Q: What does vdW-DF3-opt2 give for nickel on the copper site (Ni(Cu)) in CaCuSn (P4/nmm) (1 of 8 replaced)?
A: The average DOS within approximately ±0.4 eV of the Fermi level is 0.530 states/eV per atom.

Task: estimate the HSE06 result for a neutral Cu-on-Zr antisite in ZrNi4Cu (F-43m) (24-atom cell).
Answer: average DOS within approximately ±0.4 eV of the Fermi level 0.542 states/eV per atom

Task: estimate the r²SCAN+D3(BJ) result for TaV₃Te₈ (R3̄m).
Answer: average DOS within approximately ±0.4 eV of the Fermi level 0.571 states/eV per atom, spin polarisation of the electronic states near the Fermi level 58.25 % and max. atomic spin moment ms 1.716 μ_B

Q: What does r²SCAN-L give for chlorine on the sulfur site (Cl(S)) in Zr₂AgS₄ (Fd3̄m) (1 of 32 replaced)?
A: The average DOS within approximately ±0.4 eV of the Fermi level is 0.432 states/eV per atom.

Task: estimate the r²SCAN+SOC result for a neutral vacancy on the indium sublattice (V(In)) (site 4 of 5) in Ba₂AgIn₇ (P4̄m2) (simulation box of 30 atoms) (remark: doubtful: a label or description may not fit the structure that was computed).
Answer: average DOS within approximately ±0.4 eV of the Fermi level 0.407 states/eV per atom

Task: estimate the vdW-DF-cx result for VMoS₂Te₂ (Cm).
Answer: average DOS within approximately ±0.4 eV of the Fermi level 0.344 states/eV per atom, spin polarisation of the electronic states near the Fermi level -27.45 % and max. atomic spin moment ms 0.687 μ_B

Q: What does MS-PBEl give for HfTa₂C₂ (Immm)?
A: The average DOS within approximately ±0.4 eV of the Fermi level is 0.305 states/eV per atom.

Task: estimate the r2SCAN result for Zr₃RuZn₂ (P4/mmm).
Answer: average DOS within approximately ±0.4 eV of the Fermi level 0.478 states/eV per atom, shear modulus (VRH average) 55.44 GPa, Young's modulus (Voigt–Reuss–Hill average) 146.3 GPa, elastic stiffness c11 204.7 GPa, elastic stiffness c12 105.2 GPa and elastic stiffness c13 108.3 GPa

Q: What does MGGAC give for a neutral manganese self-interstitial (Mnᵢ) in AgMnTiS₄ (Imma) (simulation box of 28 atoms)?
A: The average DOS within approximately ±0.4 eV of the Fermi level is 0.306 states/eV per atom, the spin polarisation of the electronic states near the Fermi level is -7.26 %, the net spin magnetic moment per cell is 5.029 μ_B and the max. atomic spin moment ms is 4.222 μ_B.

Q: What does r2SCAN give for beryllium on the aluminum site (Be(Al)) (site 1 of 2) in D022 NbAl₃ (dopant: Be, 6.67%)?
A: The average DOS within approximately ±0.4 eV of the Fermi level is 0.225 states/eV per atom.

Task: estimate the vdW-DF3-opt2 result for a neutral arsenic self-interstitial (Asᵢ) in Hf₃ZrSb₂As₂ (P3m1) (simulation box of 32 atoms).
Answer: average DOS within approximately ±0.4 eV of the Fermi level 0.392 states/eV per atom

Task: estimate the MN15-L result for Hf (Im3̄m).
Answer: average DOS within approximately ±0.4 eV of the Fermi level 1.875 states/eV per atom

Q: What does vdW-DF2 give for a neutral Se vacancy in Sc2BiSe (R3m) (28-atom cell)?
A: The average DOS within approximately ±0.4 eV of the Fermi level is 0.691 states/eV per atom.

Q: What does HSE06 give for CrMnRuSb (F-43m)?
A: The average DOS within approximately ±0.4 eV of the Fermi level is 0.242 states/eV per atom, the spin polarisation of the electronic states near the Fermi level is 85.03 % and the max. atomic spin moment ms is 4.295 μ_B.

Task: estimate the BEEF-vdW result for Cu₄Al (P2₁3).
Answer: average DOS within approximately ±0.4 eV of the Fermi level 0.273 states/eV per atom

Q: What does r2SCAN give for Zn substituting for Mg in MgAu5Ag2 (C2/m) (1 in 4)?
A: The average DOS within approximately ±0.4 eV of the Fermi level is 0.270 states/eV per atom.